DFT results

silicon-rich amorphous SiN:H network in which H makes up 13% of the atoms (Si$_{52}$N$_{56}$H$_{16}$ cell), reaction Si-H + HF → Si-F + H2 of one molecule with one Si-H bond, at one 1.47 Å bond picked as typical, with the attacked Si bonded to 1 H and 3 N, and the leaving H to 1 Si, in the product by r²SCAN+rVV10 (remark: the glass is a bond-switching model) => distance from the attacked Si to the molecule's F 1.59 Å
hydrogenated amorphous silicon carbonitride (a-SiCN:H, 21 at.% H, Si$_{46}$N$_{32}$C$_{26}$H$_{28}$ cell), reaction Si-H + HF → Si-F + H2 of one molecule with one Si-H bond, at one 1.49 Å bond picked as typical, with the attacked Si bonded to H at 1.49, N at 1.80, C at 1.88 and C at 1.96 Å, and the leaving H to 1 Si, in the product by r²SCAN+rVV10 (remark: the glass is a bond-switching model) => distance from the attacked Si to the molecule's F 1.63 Å